DFT results

formula; symmetry; case; functional; formation energy [eV per atom]
Zr₅GaSb₃; P6₃/mcm, no. 193; -; r2SCAN; -0.87
Sc₂SnTe₄; C2/m, no. 12; -; r2SCAN+rVV10; -1.08
MnVO₄; Pnma, no. 62; -; r2SCAN+U; -2.21
BaGaGe; P6₃/mmc, no. 194; -; r2SCAN; -0.65
Sr₂Cu₂HfSe₅; C2/m, no. 12; -; r2SCAN; -1.46
Ag₂SiS₃; Cc, no. 9; -; r2SCAN; -0.46
CaV3O8; P21/m; -; r2SCAN+U; -2.61
CsAlO₂; Fd3̄m, no. 227; ISPIN = 1; r2SCAN; -2.76
Cs₂ThTe₃; C2/m, no. 12; -; HSE06; -1.42
Ca₄S₃; R3̄m, no. 166; -; rev-vdW-DF2; -1.94
LaAgSi₂; Cmcm, no. 63; -; r2SCAN; -0.58
orthorhombic CuGeO₃; -; -; r2SCAN+U+rVV10; -1.45